Computed values

[PBEsol] zircon-type lutetium phosphate, P = 10 GPa: calculated lowest direct bandgap = 6.378 eV [expt.: LuPO4 (I41/amd) at ambient pressure: band gap = 8.27 eV (approximate value)]
[PBEsol] rocksalt tin monosulfide (Fm-3m) (remark: without LO-TO splitting): highest Γ-point phonon frequency = 40 cm^-1
[PBEsol] Sc2InGaSe6 (R3), biaxially strained by +3% in the (0001) plane: calculated band gap E_g = 0.83 eV
[PBEsol] HfZr3O8 (I-42m): calculated lowest direct bandgap = 4.115 eV